Computed values

HSE06 on r2SCAN geometries predicts that an In atom (bonded to 6 O; to 7 O without the defect; 3.65 Å from the defect) at interstitial H (charge -1; as a hydroxyl; nearest metals Zn at 2.3 Å, Ga at 2.4 Å, Zn at 2.6 Å, Ga at 2.7 Å and Zn at 2.7 Å) in amorphous InGaZnO4 (remark: such values missed their lab check, which had only other elements; a learned potential made the glass; the structure isn't a minimum in HSE06; it may ionize in a larger cell; metals trap two of the electrons, and in HSE06 such forms are almost never as stable as charge +1; includes a lasting rearrangement of the glass) has a C_Q(¹¹⁵In) of 263 MHz.